Simulation summary

Formula	System	Method	Remark	Result
amorphous indium gallium zinc oxide with an atomic ratio of In:Ga:Zn = 1:1:2	In atom (neighbours O at 2.09, 2.11, 2.16, 2.20 and 2.21 Å; nearest metal In at 3.03 Å; 6.34 Å from the defect) at an O vacancy holding one H (charge 0; as H on metal; the missing O was bonded to 2 Ga and 1 Zn; nearest metals In at 1.9 Å, Zn at 2.2 Å, Ga at 2.7 Å, In at 3.0 Å and Ga at 3.1 Å)	DFT-r2SCAN	a learned potential made the glass; it may ionize in a larger cell; this form is never the stable one in HSE06	s contribution to the local spin moment in the PAW sphere 0.002 electrons; atomic p spin population (PAW sphere) 0.000 electrons; on-site d spin population (PAW sphere) 0.000 electrons
amorphous indium-zinc oxide (2:1 In:Zn)	H atom (neighbours In at 1.87 Å (which has 5 O), In at 2.11 Å (5 O); nearest O at 2.40 and 2.50 Å) at an O vacancy holding one H (charge 0; as H on metal; the missing O was bonded to 4 In; nearest metals In at 2.0 Å, In at 2.2 Å, In at 2.2 Å, In at 2.7 Å and Zn at 3.6 Å)	HSE06 on r2SCAN geometries	a learned potential made the glass; it may ionize in a larger cell; this form is never the stable one in HSE06	s contribution to the local spin moment in the PAW sphere 0.006 electrons
amorphous indium gallium zinc oxide with an atomic ratio of In:Ga:Zn = 1:3:6	O atom (neighbours Ga at 1.79 Å (which has 3 O), Zn at 1.91 Å (4 O), Zn at 1.94 Å (4 O); 3.23 Å from the defect) at an O vacancy (charge +1; the missing O was bonded to 1 Ga and 2 Zn; nearest metals Ga at 1.6 Å, Zn at 1.7 Å, Zn at 2.6 Å, Ga at 3.0 Å and Zn at 3.7 Å)	HSE06 on r2SCAN geometries	a learned potential made the glass; this form is never the stable one in HSE06	s contribution to the local spin moment in the PAW sphere 0.003 electrons; atomic p spin population (PAW sphere) 0.062 electrons
amorphous indium gallium zinc oxide with an atomic ratio of In:Ga:Zn = 1:1:4	Zn atom (neighbours O at 1.92, 1.97, 1.99 and 2.03 Å; H at 2.02 Å; nearest metal Zn at 2.94 Å; 2.02 Å from the defect) at interstitial H (charge 0; as H on metal; nearest metals Zn at 1.8 Å, Zn at 2.0 Å, In at 2.4 Å, Zn at 2.6 Å and In at 3.0 Å)	LAK on r2SCAN geometries	a learned potential made the glass; the structure isn't a minimum in HSE06; this form is never the stable one in HSE06	s contribution to the local spin moment in the PAW sphere -0.005 electrons; atomic p spin population (PAW sphere) -0.003 electrons; on-site d spin population (PAW sphere) 0.039 electrons
amorphous gallium-zinc oxide (1:1 Ga:Zn)	O atom (neighbours Ga at 1.83 Å (which has 3 O), Ga at 2.01 Å (5 O), Ga at 2.01 Å (5 O); 2.84 Å from the defect) at an O vacancy (charge +1; the missing O was bonded to 1 Ga and 2 Zn; nearest metals Ga at 1.6 Å, Zn at 1.8 Å, Zn at 2.3 Å, Ga at 3.1 Å and Ga at 3.5 Å)	HSE06 on r2SCAN geometries	a learned potential made the glass; this form is never the stable one in HSE06	s contribution to the local spin moment in the PAW sphere 0.003 electrons; atomic p spin population (PAW sphere) 0.046 electrons
low-density amorphous InGaZnO₄ (4.75 g/cm³)	O atom (neighbours Ga at 1.86 Å (which has 4 O), Zn at 1.96 Å (4 O), In at 2.10 Å (4 O); 3.12 Å from the defect) at an O vacancy (charge +1; the missing O was bonded to 2 In and 1 Ga; nearest metals Ga at 1.9 Å, In at 2.0 Å, In at 2.5 Å, Ga at 3.3 Å and In at 3.7 Å)	DFT-r2SCAN	a learned potential made the glass; this form is never the stable one in HSE06	s contribution to the local spin moment in the PAW sphere 0.005 electrons; atomic p spin population (PAW sphere) 0.054 electrons
amorphous indium gallium zinc oxide with an atomic ratio of In:Ga:Zn = 3:1:1	In atom (neighbours O at 2.01, 2.04, 2.12, 2.23 and 2.31 Å; nearest metal In at 3.27 Å; 2.28 Å from the defect) at an O vacancy (charge +1; the missing O was bonded to 3 In; nearest metals In at 2.0 Å, In at 2.1 Å, In at 2.3 Å, In at 3.3 Å and Ga at 3.6 Å)	LAK on r2SCAN geometries	a learned potential made the glass; it may ionize in a larger cell; this form is never the stable one in HSE06	s contribution to the local spin moment in the PAW sphere 0.004 electrons; atomic p spin population (PAW sphere) 0.001 electrons; on-site d spin population (PAW sphere) 0.003 electrons
amorphous indium gallium zinc oxide with an atomic ratio of In:Ga:Zn = 3:2:1	O atom (neighbours Ga at 1.83 Å (which has 3 O), Zn at 1.98 Å (4 O), In at 2.17 Å (6 O); 3.24 Å from the defect) at an O vacancy (charge +1; the missing O was bonded to 2 In and 2 Ga; nearest metals Ga at 1.8 Å, Ga at 1.9 Å, In at 2.2 Å, In at 2.4 Å and Ga at 3.5 Å)	HSE06 on r2SCAN geometries	a learned potential made the glass; this form is never the stable one in HSE06	s contribution to the local spin moment in the PAW sphere 0.004 electrons; atomic p spin population (PAW sphere) 0.061 electrons